Calculated properties

Calculations on Sc6UC6 (space group R-3) with r2SCAN yield a net magnetization of 0.00 μB/atom. Calculations on InNiCu2 (space group Pmmn) with r2SCAN yield a net magnetization of 0.00 μB/atom. With r2SCAN+rVV10, we obtain for Ir3ThCsGe3 (space group P4/nmm) a net magnetization of 0.00 μB/atom. Calculations on Al3Be12Mg12Si22P47 (space group P1) with LAK yield a net magnetization of 0.00 μB/atom. With r2SCAN, we obtain for Ca3N2 (space group Pbcn) a net magnetization of 0.00 μB/atom. Calculations on WLaO4I (space group Pc) with r2SCAN+U yield a net magnetization of 0.00 μB/atom. With r2SCAN, we obtain for ZrGa2Al (space group I4/mmm) a net magnetization of 0.00 μB/atom. Calculations on Zn2AlO5B (space group Pbam) with r2SCAN yield a net magnetization of 0.00 μB/atom. Calculations on Al3Be2MnMg3 (space group P-62m) with PBEsol yield a net magnetization of 0.00 μB/atom. With r2SCAN, we obtain for Al2Ir6La2CsAs4 (space group I4/mmm) a net magnetization of 0.00 μB/atom. With optB86b-vdW, we obtain for ZnBa2As2S6 (space group P21) a net magnetization of 0.00 μB/atom. With PBEsol, we obtain for Mg4Cr3TiN8 (space group R-3m) a net magnetization of 0.00 μB/atom. Calculations on V2O5 (space group P4mm) with HSE06 yield a net magnetization of 0.00 μB/atom. Calculations on ScZn2Te4 (space group P-3m1) with r2SCAN+rVV10 yield a net magnetization of 0.00 μB/atom. Calculations on Nb2CSe2 (space group P-3m1) with r2SCAN yield a net magnetization of 0.00 μB/atom. With r2SCAN, we obtain for AlNi2B2 (space group Cmmm) a net magnetization of 0.00 μB/atom.